First-principles data

Formula; Space group; Case; Theory; Remark; Result
Ta4Co6RhCu; Cm; -; SevenNet-l3i5 (machine-learned potential); -; mean atomic volume 13.2 Å³ per atom
HgZnSSe; R3m; -; DFT-PBE; without LO-TO splitting; highest Γ-point phonon frequency 255 cm⁻¹
NaLuHf2O6; Pmm2; -; DFT-PBEsol; doubtful; hole conductivity effective mass (directional harmonic mean) 1.633 m0
Ga5AlN6; R3; biaxially strained by -1.6% in the (0001) plane; DFT (LDA); -; calculated lowest direct bandgap 2.309 eV
Na2LiS3; Amm2; biaxially strained by +1% in the (001) plane; SevenNet-l3i5 (machine-learned potential); -; mean atomic volume 21.5 Å³ per atom
MoPtNiAl3; Amm2; -; PET-OMat-S (machine-learned potential); without LO-TO splitting; highest Γ-point phonon frequency 377 cm⁻¹
BaSrZrTiO6; I-4; -; DFT-PBE; -; me* 0.65 m0
Ba7CaZr8O24; Pm-3m; -; DFT-PBE; -; "density 5.826 g/cm³; nearest-neighbor distance averaged over all atoms 2.283 Å; unit-cell edge length a 8.448 Å; average of the 12 shortest interatomic distances from the Ba site 2.993 Å"